transition-state theory on optB88-vdW//r2SCAN+rVV10 gives (tert-butylimido)tris(dimethylamido)tantalum adsorbed on a full inhibitor layer of butanethiol (bound by BuSH → C4H9S* + ½ H2; 6.1 per nm²) on Cu(111) (clean surface) (1.48 nm² cell) (remark: not checked against measurements; with estimated vibrations) a log10 of the rate coefficient for molecular desorption in s⁻¹ at 150 °C of 11.4 and a log10 of the rate coefficient for molecular desorption in s⁻¹ at 250 °C of 13.0.
rev-vdW-DF2//r2SCAN+rVV10 predicts that the reaction [C6H5N]H* + InCp → [C6H5N]In* + CpH (InCp = (cyclopentadienyl)indium) at a full inhibitor layer of aniline (bound by aniline → C6H6N* + ½ H2; 4.5 per nm²), less one molecule per cell, on clean TiN(100) surface (1.78 nm² cell) (remark: not checked against measurements; its electronic state is in doubt) has a barrier height measured from the adsorbed state of 1.50 eV.
transition-state theory on optB88-vdW//r2SCAN+rVV10 predicts that H2 adsorbed on amorphous HfO2 with 6.7 OH per nm² plus the O-WF5* groups left by O-H* + WF6 → O-WF5* + HF (1.19 nm² cell, gas at 10 Pa) (remark: not checked against measurements; one patch of a glass that a learned potential made; the precursor's own reaction is doubtful) has a log10 θ_mol,eq (fractional, non-reactive) at 250 °C of -7.9.
rev-vdW-DF2//r2SCAN+rVV10 gives the reaction F* + Hf(MeCp)2Me(OMe) → Me* + Hf(MeCp)2F(OMe) (Hf(MeCp)2Me(OMe) = methoxo(methyl)bis(methylcyclopentadienyl)hafnium) on F-terminated amorphous Al2O3 (7.2 F nm⁻²) (2.22 nm² cell) (remark: not checked against measurements; one patch of a glass that a learned potential made; other bonds change too; the slab has a lower form) an E(separated products) − E(separated reactants) of -0.08 eV and a product desorption energy of 1.00 eV.
rev-vdW-DF2//r2SCAN+rVV10 predicts that Mo(CO)6 adsorbed on hydroxylated α-cristobalite SiO2(101) (4.9 single silanols/nm²) (1.63 nm² cell) (remark: not checked against measurements) has an adsorption energy for molecular (undissociated) adsorption, negative if favorable of -0.43 eV.
r2SCAN+rVV10 predicts that the reaction C4H9S* → C4H9* + S* at a full inhibitor layer of butanethiol (bound by BuSH → C4H9S* + ½ H2; 5.0 per nm²) on (2×1) oxygen-covered Mo(110) surface (½ ML in threefold sites) (1.82 nm² cell) has a dTS(S–C) of the bond cleaved in the reaction of 2.51 Å and a lower bound on the magnitude of the imaginary vibrational frequency at the transition state of 163 1/cm.
HSE06-D3(BJ)//r2SCAN+rVV10 predicts that the reaction [C4H9S]* + Hf(NMe2)4 → NMe2* + [C4H9S]Hf(NMe2)3 (Hf(NMe2)4 = tetrakis(dimethylamido)hafnium) at a full inhibitor layer of butanethiol (bound by BuSH + OH* → C4H9S* + H2O; 5.8 per nm²), less one molecule per cell, on hydroxylated hexagonal La2O3(0001), with 10.0 OH per nm² (1.20 nm² cell) (remark: not checked against measurements; from a constrained structure, not a true saddle; other bonds change too; the slab has a lower form; the surface has many forms, and lower ones may exist) has a transition-state energy relative to the separated reactants of 3.51 eV and a barrier height measured from the adsorbed state of 4.25 eV.
r2SCAN+rVV10 gives tetrakis(dimethylamido)hafnium adsorbed on a full inhibitor layer of aniline (bound by aniline → C6H6N* + ½ H2; 2.7 per nm²), less one molecule per cell, on W(110) (clean surface) (1.48 nm² cell) a shortest nitrogen–hydrogen distance, from the molecule to an inhibitor of 2.35 Å, a z(Hf, precursor) − z(top heavy atom, undisturbed layer) of 2.6 Å and a net Bader charge on the adsorbed molecule of -0.05 e.
transition-state theory on optB88-vdW//r2SCAN+rVV10 gives the reaction MoO2(acac)2 → C10H13MoO6* + H* (by C-H scission, on the surface's metal atoms; MoO2(acac)2 = bis(acetylacetonato)dioxomolybdenum) on bare cubic TaN(100), distorted (1.54 nm² cell, gas at 10 Pa) (remark: r2SCAN+rVV10 missed its lab check on sticking probabilities; a structure isn't fully relaxed; crowded by its periodic images; its electronic state is in doubt; other bonds change too; the adsorbed molecule has a nearly broken bond; the ideal slab's distortion is peculiar to this cell) an Arrhenius activation energy of the surface reaction starting from the adsorbed state at 250 °C of 0.33 eV and a log10(k/s⁻¹) from the adsorbed state at 250 °C of 8.8.
r2SCAN+rVV10 predicts that the reaction [C6H6N]* + MoCl5 → Cl* + [C6H6N]MoCl4 at a full inhibitor layer of aniline (bound by aniline + OH* → C6H6N* + H2O; 4.9 per nm²), less one molecule per cell, on hydroxylated wurtzite ZnO(0001), with 5.6 bridging OH per nm² (1.44 nm² cell) (remark: not checked against measurements; in the adsorbed product the ligand only bridges to the surface; its electronic state is in doubt; other bonds change too; the polar slab has an unscreened field; the reference layer relaxed to a lower form) has a ΔEr for forming the adsorbed products from the non-interacting reactants of -1.89 eV.
transition-state theory on HSE06-D3(BJ)//r2SCAN+rVV10 predicts that the reaction Ru(EtCp)2 → Ru(EtCp)* + EtCp* (opening one of the surface's Si-N bonds; Ru(EtCp)2 = bis(ethylcyclopentadienyl)ruthenium) on amorphous Si3N4 with F and NH surface densities of 4.3 and 4.3 nm⁻², respectively (1.16 nm² cell, gas at 10 Pa) (remark: r2SCAN+rVV10 missed its lab check on sticking probabilities; crowded by its periodic images; its edge-sharing tetrahedra may be unusually reactive; one patch of a glass that a learned potential made; the slab has a lower form; with estimated vibrations) has a log10(k/s⁻¹) from the adsorbed state at 250 °C of -15.2.
optB88-vdW//r2SCAN+rVV10 predicts that the reaction Ge-H* + PH2(tBu) → Ge-tBu* + PH3 (PH2(tBu) = (tert-butyl)phosphine) on dimerized Ge(100)-(2×1) surface saturated with one H atom per dimer atom (1.28 nm² cell) (remark: r2SCAN+rVV10 missed its lab check on barriers; from a constrained structure, not a true saddle) has a barrier height measured from the adsorbed state of 1.91 eV and a transition-state energy relative to the separated reactants of 1.47 eV.
r2SCAN+rVV10 predicts that the reaction C6H9* + H2O → hexyne + OH* at a full inhibitor layer of 3-hexyne (bound by hexyne → C6H9* + H*; 2.6 per nm²) on bare C54 TiSi2(001) surface (1.57 nm² cell) (remark: this method missed its lab check on layers' densities and losses; the slab has a lower form) has a product desorption energy of 1.63 eV.
rev-vdW-DF2//r2SCAN+rVV10 gives the reaction Ru(acac)3 → C15H20O6Ru* + H* (by C-H scission; Ru(acac)3 = tris(acetylacetonato)ruthenium) at a full inhibitor layer of bis(dimethylamino)dimethylsilane (bound by SiMe2(NMe2)2 → SiC6H17N2* + ½ H2; 1.9 per nm²), less one molecule per cell, on Ru(0001) (clean surface) (1.57 nm² cell) (remark: not checked against measurements; the top may be a constrained point on the way into the layer) a transition-state energy relative to the separated reactants of -0.21 eV and an increase in TS energy caused by the inhibitor, relative to the uninhibited surface, each at its best site of 2.68 eV.
transition-state theory on optB88-vdW//r2SCAN+rVV10 gives the reaction Si-H* + MoCl5 → Si-Cl* + MoHCl4 at a full inhibitor layer of butanethiol (bound by BuSH + NH2* → C4H9S* + NH3; 3.4 per nm²) on Si(100)-(2×1), with one NH2 and one H on each dimer, and every NH2 on the same side of the row (1.18 nm² cell, gas at 10 Pa) (remark: not checked against measurements; from a constrained structure, not a true saddle; the true top may be higher; with estimated vibrations) a log10(k/s⁻¹) from the adsorbed state at 400 °C of 6.8, a log kb (base 10, backward reaction, s⁻¹) at 400 °C of 9.3 and a log10 of the fraction of impinging molecules that react at 400 °C of -4.4.
transition-state theory on rev-vdW-DF2//r2SCAN+rVV10 gives the reaction C5H13O3Si* + H2 → C5H14O3Si + H* at a full inhibitor layer of trimethoxy(propyl)silane (bound by Si(nPr)(OMe)3 + H* → SiC5H13O2* + CH4O; 2.0 per nm²) on amorphous WO3 surface bearing 4.1 OH groups per square nanometer, a model of the native oxide on W metal (1.46 nm² cell, gas at 10 Pa) (remark: r2SCAN+rVV10 missed its lab check on layers' densities and losses; one patch of a glass that a learned potential made; the adsorbed and transition states count from slightly different forms of the surface; the reference surface relaxed to a lower form) an Arrhenius activation energy of the surface reaction starting from the adsorbed state at 250 °C of 2.02 eV and a log10(k/s⁻¹) from the adsorbed state at 250 °C of -9.4.